First-principles data

Within r2SCAN, Be_i at the Ga-terminated core of the 90° Shockley partial in gallium monoarsenide (F-43m, no. 216) (Burgers vector 1/6⟨112⟩, line along ⟨110⟩, glide plane (111), core structure: glide set, with the double-period reconstruction, one defect per 16.0 Å of line) (remark: this method missed its lab check in Si; includes the potential of a charged line, which depends on the cell) is found to have a binding energy to the dislocation (positive = attractive) at a Fermi level 0.21 eV above the VBM of 1.44 eV and a binding energy to the dislocation (positive = attractive) at a Fermi level 0.82 eV above the VBM of 1.29 eV.

B_Ge at the 90° Shockley partial in germanium (Fd-3m, no. 227) (Burgers vector 1/6⟨112⟩, line along ⟨110⟩, glide plane (111), core structure: glide set, with the single-period reconstruction, one defect per 16.1 Å of line) was studied in dielectric-dependent r2SCAN hybrid on r2SCAN geometries (remark: the same calculation in r2SCAN missed its lab check in Si; an electronic state is unsure), where its dislocation binding energy of the defect with charge -1, positive if attractive equals 0.41 eV.

Interstitial Al at the full screw dislocation core in elemental silicon (Fd-3m, no. 227) (Burgers vector 1/2⟨110⟩, line along ⟨110⟩, core structure: glide set, reconstructed with a double period, one defect per 15.4 Å of line) was studied in HSE06 on r2SCAN geometries (remark: the same calculation in r2SCAN missed its lab check), where its binding energy to the dislocation (positive = attractive) at a Fermi level 0.22 eV above the VBM equals 1.25 eV and its binding energy to the dislocation (positive = attractive) at a Fermi level 0.95 eV above the VBM equals 1.99 eV.

Within HSE06 on r2SCAN geometries, substitutional Li on the Zn site at the S-core 30° Shockley partial in zinc monosulfide (F-43m, no. 216) (Burgers vector 1/6⟨112⟩, line along ⟨110⟩, glide plane (111), core structure: glide set, unreconstructed, one defect per 15.2 Å of line) (remark: the same calculation in r2SCAN missed its lab check in Si; the clean core has a lower form, which was corrected for; includes the potential of a charged line, which depends on the cell) is found to have a dislocation binding energy of the defect with charge -1, positive if attractive of -0.22 eV.

Within r2SCAN, Ga-site Cu at an a-type TED in gallium mononitride (P63mc, no. 186) (Burgers vector 1/3⟨11-20⟩, line along [0001], glide plane (1-100), core structure: 8 ring, one defect per 10.4 Å of line) (remark: this method missed its lab check in Si; the clean core has a lower form, which was corrected for) is found to have a dislocation binding energy of the defect with charge -1, positive if attractive of 1.69 eV, a dislocation binding energy of the defect with charge 0, positive if attractive of 1.92 eV and a dislocation binding energy of the defect with charge -2, positive if attractive of 1.93 eV.

Within HSE06 on r2SCAN geometries, substitutional Al on the In site at the P-core 90° Shockley partial in indium monophosphide (F-43m, no. 216) (Burgers vector 1/6⟨112⟩, line along ⟨110⟩, glide plane (111), core structure: glide set, with the double-period reconstruction, one defect per 16.7 Å of line) (remark: the same calculation in r2SCAN missed its lab check in Si) is found to have a dislocation binding energy of the defect with charge 0, positive if attractive of 0.20 eV.

Within r2SCAN, N substituting for Si at the Si core of a 90° Shockley partial in carborundum (F-43m, no. 216) (Burgers vector 1/6⟨112⟩, line along ⟨110⟩, glide plane (111), core structure: glide set, with the double-period reconstruction, one defect per 12.3 Å of line) (remark: this method missed its lab check in Si; the core shifts or is rebuilt, so it depends on the defects' spacing) is found to have a dislocation binding energy of the defect with charge +1, positive if attractive of 2.94 eV and a dislocation binding energy of the defect with charge 0, positive if attractive of 3.48 eV.

In on W's site at the ⟨100⟩ edge dislocation in W (Im-3m) (Burgers vector ⟨100⟩, line along ⟨011⟩, glide plane (011), one defect per 8.9 Å of line) was studied in r2SCAN on PBEsol geometries (remark: this method missed its lab check), where its defect–dislocation interaction energy, with attraction counted as positive equals 1.70 eV.

Within dielectric-dependent r2SCAN hybrid on r2SCAN geometries, N-site As at an a-type TED in aluminium nitride (P63mc, no. 186) (Burgers vector 1/3⟨11-20⟩, line along [0001], glide plane (1-100), core structure: 4 ring, one defect per 10.0 Å of line) (remark: the same calculation in r2SCAN missed its lab check in Si; the clean core has a lower form, which was corrected for; the core shifts or is rebuilt, so it depends on the defects' spacing) is found to have a dislocation binding energy of the defect with charge 0, positive if attractive of 4.59 eV.

Within PBEsol, nickel replacing tantalum at the pure edge (1/2)⟨111⟩ dislocation in elemental tantalum (Im-3m, no. 229) (1/2⟨111⟩(110) slip system, dislocation line along ⟨112⟩, one defect every 8.0 Å along the dislocation) (remark: the same calculation in r2SCAN missed its lab check) is found to have a defect–dislocation interaction energy, with attraction counted as positive of 0.88 eV.

Ge_C at the 90° Shockley partial in carbon (Fd-3m, no. 227) (Burgers vector 1/6⟨112⟩, line along ⟨110⟩, glide plane (111), core structure: glide set, with the double-period reconstruction, one defect per 10.1 Å of line) was studied in r2SCAN (remark: this method missed its lab check in Si), where its binding energy to the dislocation (positive = attractive) at a Fermi level 0.01 eV above the VBM equals 3.18 eV and its binding energy to the dislocation (positive = attractive) at a Fermi level 3.88 eV above the VBM equals 3.50 eV.

Within dielectric-dependent r2SCAN hybrid on r2SCAN geometries, B substituting for Al at the Al core of a 90° Shockley partial in aluminium arsenide (F-43m, no. 216) (Burgers vector 1/6⟨112⟩, line along ⟨110⟩, glide plane (111), core structure: glide set, with the double-period reconstruction, one defect per 16.1 Å of line) (remark: the same calculation in r2SCAN missed its lab check in Si) is found to have a dislocation binding energy of the defect with charge 0, positive if attractive of 0.65 eV.